First-principles data

compound; space group; experimental value; method; remark; result
cubic AlInYLa; F-43m; -; rev-vdW-DF2; without LO-TO splitting; highest-frequency Γ mode without LO–TO splitting 202 cm⁻¹
rhombohedral ordered Ge0.6Si0.4; R-3m; Ge0.6Si0.4 (alloy, amorphous): optical gap = 1.41 eV (film, hydrogenated alloy); r2SCAN; -; theoretical band gap 0.66 eV